Simulation summary

When intermetallic NbTi3 in I4/mmm, tetragonal is calculated with GGA-PBEsol, the incompressibility is 131 GPa.